reaction cyclo[CH(SiH)CHCHCHCH]* → cyclo[CH(Si)CHCHCHCH]* + H* on Si-terminated Mo5Si3(110) by optB88-vdW//rev-vdW-DF2 (remark: not checked against measurements) -> reaction energy with each species adsorbed separately -0.16 eV
step HCOOH* → HCO* + OH* on the (110) surface of molybdenum precovered with 2.3 (EtCp) per nm², 1.75 nm² surface supercell by r2SCAN+rVV10//rev-vdW-DF2 (remark: not checked against measurements) -> reaction energy with each species adsorbed separately -1.41 eV
the reaction OH* → H* + O* on Si-terminated IrSi(011) (axes b < a < c) precovered with 15.3 Si per nm², 1.57 nm² cell by r2SCAN+rVV10//rev-vdW-DF2 (remark: not checked against measurements; the surface itself rearranges; the layer is metastable) -> reaction energy with each species adsorbed separately -0.90 eV
SiH3CH3* → CH3* + SiH3* step on a mixed Ni/Si-terminated NiSi(111) slab carrying 1.9 co-adsorbed acac per nm², 1.54 nm² cell, acac: acetylacetonate by rev-vdW-DF2 (remark: not checked against measurements) -> reaction energy with each species adsorbed separately -0.90 eV
H loss from SiH3F* to give SiH2F* and H* on the Si-terminated (210) facet of HfSi (axis convention b < c < a) by RPBE//rev-vdW-DF2 (remark: not checked against measurements) -> reaction energy with each species adsorbed separately 0.25 eV
the reaction Ti(CH3CH(CH3)O)3(CH3C(CH3)O)* → Ti(CH3CH(CH3)O)3* + CH3C(CH3)O* on Si/Ti-terminated Ti5Si3(0001) by rev-vdW-DF2 (remark: this method puts whole depositions too far uphill; the program warned about an electronic state) -> reaction energy with each species adsorbed separately -1.63 eV
La2O3 with an amorphous structure, reaction La-O + H2 → La-H + H-O of one molecule with one La-O bond, one site picked for a low TS, d(La–O) = 2.44 Å, CN(attacked La) = 6 O, CN(leaving O) = 4 La, ∠La–O–La = 90°, 119°, 137° to the bond by r2SCAN on r2SCAN+rVV10 geometries (remark: the same calculation in r2SCAN+rVV10 missed its lab check on reaction energies; a learned potential made the glass; other bonds change too; the search is unsure in glasses with a metal; the attacked bond doesn't fully break) -> overall reaction energy from the free gas molecule and guest-free glass to the product (negative if downhill) -0.10 eV
elementary step Rh(CH2CHCH2)2* + O* → Rh(CH2CHCH2)(CH2CHCH)* + OH* on Rh(100) by rev-vdW-DF2 (remark: this method puts whole depositions too far uphill) -> reaction energy with each species adsorbed separately -0.23 eV
otherwise clean InN(10-10), reaction AlCl3(g) + NH2* → NH(AlCl2)* + HCl(g) (exchange with a surface group; the two bonds swap partners) at a surface In atom, a neighbouring N bears H, 1.61 nm² cell by r2SCAN+rVV10 (remark: not checked against measurements; other bonds change too; the surface rearranged as it relaxed) -> energy of the separated products relative to the separated reactants -1.55 eV, reaction energy ΔE, separated reactants → adsorbed products (before desorption) -2.48 eV, energy cost of desorbing the gaseous product from the surface 0.93 eV
surface step CCHCHCHC* → CHCHC* + CHC* on Al-terminated ZrAl3(110) with the D0₂₃ structure by RPBE//rev-vdW-DF2 (remark: not checked against measurements) -> reaction energy with each species adsorbed separately 0.44 eV
porous OSG (SiCOH) with CH3/Si = 2/3 (Si27C18O45H54 cell), reaction Si-O + CH3OH → Si-OCH3 + H-O of one molecule with one Si-O bond, for one representative 1.62 Å Si–O bond, attacked Si coordinated by 3 O and 1 C, leaving O by 2 Si, Si–O–Si angle 139° by rev-vdW-DF2 on r2SCAN+rVV10 geometries (remark: the same calculation in r2SCAN+rVV10 missed its lab check on reaction energies; the glass is a bond-switching model) -> overall reaction energy from the free gas molecule and guest-free glass to the product (negative if downhill) 0.16 eV
clean TiN(111) surface with titanium termination, etch step CCl4(g) → CCl (on 3 Ti) + 3 Cl (each on 3 Ti) (CCl4 breaking its C-Cl bond), surface unit cell of 0.93 nm² by RPBE//r2SCAN+rVV10 (remark: not checked against measurements; its electronic state is in doubt; r2SCAN+rVV10's magnetism here may be an artefact) -> reaction energy from the separated reactants to the product -9.85 eV
the reaction AlCl* → Al* + Cl* on Al-terminated Ni2Al3(10-11) by rev-vdW-DF2 (remark: this method puts whole depositions too far uphill) -> reaction energy with each species adsorbed separately -0.33 eV
clean Si(001)-2×1, strained by +1.5% in its plane, reaction C (second layer) + Si (top layer) → C (top layer) + Si (second layer) (direct exchange between the top two layers; the two bonded atoms swap places directly, with no adatom or vacancy to help), 2.44 nm² cell by r2SCAN+rVV10 (remark: not checked against measurements; the reference surface relaxed to a lower form) -> reaction energy ΔE -0.56 eV
GaF3(01-12) at its fivefold site, ligand transfer F* + BCl3 → Cl* + BFCl2, which hands Cl to a top Ga atom (originally bonded to 5 F; already with 1 Cl in place of as many F), 2.01 nm² cell by r2SCAN+rVV10 (remark: not checked against measurements; other bonds change too; the ligand ends on another atom) -> ΔE (separated reactants → separated products) -0.98 eV, desorption energy of the gaseous reaction product 0.20 eV
otherwise clean GaAs(001) c(4×4)α, reaction C(CH3)3* → H* + CH2C(CH3)2(g) (β-hydride elimination; the group's β H atom goes to a surface Ga atom that is two bonds from its site) at the two atoms of one dimer (Ga-C(CH3)3 and bare As), central dimer of the block, 1.28 nm² surface cell by RPBE//r2SCAN+rVV10 (remark: not checked against measurements) -> reaction energy to the separated products 0.86 eV, reaction energy to the adsorbed products, before desorption 0.80 eV, energy cost of desorbing the gaseous product from the surface 0.06 eV
surface reaction Ni(tmeda)Cl2(a) + Al(CH3)2(a) → Ni(tmeda)Cl(a) + Al(CH3)2Cl(a) on a slab of Al-terminated NiAl(100), tmeda: tetramethylethylenediamine by rev-vdW-DF2 (remark: this method puts whole depositions too far uphill) -> reaction energy with each species adsorbed separately -0.14 eV
ScF3(100) at its fivefold site, ligand transfer F* + Sn(acac)2 → acac* + SnF(acac), which hands acac to a top Sc atom (originally bonded to 5 F), 1.62 nm² cell by ωB97M-V//r2SCAN+rVV10 (remark: not checked against measurements) -> reaction energy before product desorption, relative to the separated reactants -1.94 eV, reaction energy from the separated reactants to the separated products, in the surface's lowest form found -1.14 eV
reaction Ru(C6H6)(chd)* + O* → Ru(cyclo[CH2CHCHCHCHCH])(C6H6)* + OH* on Ru(10-11), chd: 1,3-cyclohexadiene by rev-vdW-DF2 (remark: this method puts whole depositions too far uphill; an adsorbate's ring lies on the surface, and has nearly left its metal) -> reaction energy with each species adsorbed separately -2.98 eV
surface reaction CH4* → CH3* + H* over η2-CuAl(001) (Al/Cu termination, b < c < a setting) by RPBE//rev-vdW-DF2 (remark: not checked against measurements) -> reaction energy with each species adsorbed separately 0.10 eV
dissociation of adsorbed cyclo[CH(SiI2)CHCHCHCH] into adsorbed cyclo[CH(SiI)CHCHCHCH] and adsorbed I on the Si-terminated ZrSi2(021) slab (axis convention c < a < b) by rev-vdW-DF2 (remark: not checked against measurements) -> reaction energy with each species adsorbed separately -1.00 eV
the reaction SiH2I2* → SiHI2* + H* on Ni-terminated δ-Ni2Si(100) (axes b < a < c) precovered with 5.7 I per nm², 1.05 nm² cell by optB88-vdW//rev-vdW-DF2 (remark: not checked against measurements; an adsorbed state may be short-lived) -> reaction energy with each species adsorbed separately -0.28 eV
low-cristobalite SiO2(101) surface with 4.9 F per 100 Å², etch step (*O)SiF3 + ClF3(g) → *OClF2 + SiF4(g) (ClF3 breaking the last Si-O back bond; once the site has reacted with 2 HF), 1.63 nm² supercell by HSE06-D3(BJ)//r2SCAN+rVV10 with a ωB97M-V cluster correction (remark: not checked against measurements; other bonds change too) -> ΔE_rxn with reactants and products at infinite separation 0.00 eV, energy of the adsorbed products relative to the separated reactants -0.24 eV
dissociation step *SiI2(CH3)2 → *SiI2CH3 + *CH3 on the (111) facet of Cu by optB88-vdW//rev-vdW-DF2 (remark: not checked against measurements) -> reaction energy with each species adsorbed separately 1.16 eV